DFT results

1. cubic Mg3SbBr3 (Pm-3m): r²SCAN+rVV10 net magnetic moment 0.00 μB per atom
2. trigonal Sn2BO3I (P321): HSE06 calculated least direct gap 3.15 eV
3. SnCl2 (Fm-3m): HSE06 calculated least direct gap 4.55 eV [observed: SnCl2 (Pnma): band gap = 3.9 eV]
4. perovskite ScCeO3: GGA-PBE volume 13.3 Å³ per atom
5. triclinic TlRb5O4 (P-1): r²SCAN volume 22.4 Å³ per atom
6. tetragonal Tc2SrO8 (I-4): GGA-PBE net magnetic moment 0.00 μB per atom
7. orthorhombic MnCsPO4 (Pna21): r²SCAN+rVV10 volume 17.2 Å³ per atom
8. Pb3Mg3(TeO6)(PO4)2 (P321): r²SCAN+rVV10 net magnetic moment 0.00 μB per atom
9. triclinic N2IO6Br (P1): r²SCAN+D4 volume 17.7 Å³ per atom
10. kaolinite (Al2Si2O9H4): r²SCAN+rVV10 net magnetic moment 0.00 μB per atom
11. tetragonal BaK2Br6 (P4/mmm): r²SCAN volume 34.5 Å³ per atom
12. RhO(OH) (Pmn21): GGA-PBEsol formation energy -0.96 eV per atom
13. tetragonal Al4BaKSi4 (P4/mmm): r²SCAN formation energy -0.19 eV per atom
14. orthorhombic PtYSi2 (Cmcm): r²SCAN net magnetic moment 0.00 μB per atom
15. tetragonal AgLuF4 (I4/mcm): HSE06 calculated band gap 4.20 eV
16. trigonal RuThI (P-3m1): r²SCAN+rVV10 (remark: the magnetic order is undecided) largest atomic moment 0.16 μB, magnetisation 0.02 T, size of the spin polarisation at Fermi level 68 %, lead of parallel spins over the best other order 4 meV per magnetic atom